At the r2SCAN level, an AlPtSi(210) slab (Cmce) shows a work function of 4.84 eV.
At the r2SCAN level, Co3RuPd2 (P21/m) shows a net magnetic moment of 1.16 μB/atom.
According to r2SCAN+D4, a h-boron nitride(0001) slab has an ionization energy of 6.07 eV.
At the r2SCAN+D4 level, Bi2Y3I2 (R-3m) shows a net magnetic moment of 0.00 μB/atom.
According to r2SCAN, Tc3V2Ti (Cmmm) has a bulk modulus of 251 GPa.
According to r2SCAN, a Sr3BaTe2Se2(01-18) slab (R-3m) has an ionization energy of 4.48 eV.
At the r2SCAN+U level, a neutral missing Fe atom in ferrous pseudobrookite (iron dititanate) shows a change of the net moment by a vacancy of 4 μB.
At the r2SCAN+rVV10 level, Sc3Ge2Te (Pmmn) shows a volume of 21.0 Å³/atom.
According to r2SCAN, Ga2SeO6 (P42/mnm) has a volume of 9.6 Å³/atom.
At the HSE06 level, BaCa7Mn15BeP16 (P3m1) shows a computed band gap of 1.05 eV.
According to r2SCAN, the (001) surface of Pd5AlTe2 (I4/mmm) has a surface energy of 0.20 J/m2.
At the r2SCAN level, Rh4Rb2SiAs3 (P-4m2) shows a shear modulus of 22 GPa and a Young's modulus of 55 GPa.
At the HSE06 level, ordered In1.5Al0.5O3 (R3) shows a computed band gap of 3.46 eV.
At the r2SCAN level, Ho5Tm3Os2Al2 (F-43m) shows a mean energy of a set of vacancies of 1.66 eV.
At the r2SCAN level, a WSi2P2(0001) slab (P63/mmc) (remark: may be polar) shows a surface energy of 1.62 J/m2.
At the r2SCAN level, BeMn11MgCa5P12 (P1) shows a shear modulus of 45 GPa and a Young's modulus of 110 GPa.